First-principles data

Calculations on C on Si's site near the interface of nitrided SiO2 on the polar faces of 4H-SiC (0.9 Å into the amorphous SiO2 from interface 2, the C face, (000-1), of 4H-SiC against nitrided SiO2, at a site bonded to 1 C + 3 O) with r2SCAN (remark: one site in one model; one charge is only metastable; includes a wider rearrangement of the stack; not converged with the cell's size; its depth differs with its charge; the same calculation in HSE06 missed its lab check) yield a (+2/+1) charge transition level above the VBM of 4H-SiC of -0.60 eV.